With rev-vdW-DF2//r²SCAN+rVV10, we obtain for the reaction Hf* + NbCl5(g) → [1 Nb in Hf's place, with 1 Cl adsorbed]* + HfCl4(g) at a top Hf atom (originally bonded to 6 O) on clean m-HfO2(-111) (lateral cell area of 1.31 nm²) (remark: not checked against measurements) a conversion reaction energy of -0.95 eV.
Calculations on the reaction Al* + NbCl5(g) → [1 Nb in Al's place, with 2 Cl adsorbed]* + AlCl3(g) at a top Al atom (originally bonded to 3 O) on amorphous Al2O3 with an unpassivated surface (lateral cell area of 1.11 nm²) with ωB97M-V//r²SCAN+rVV10 (remark: not checked against measurements; one patch of a glass that a learned potential made) yield a conversion reaction energy of -2.01 eV.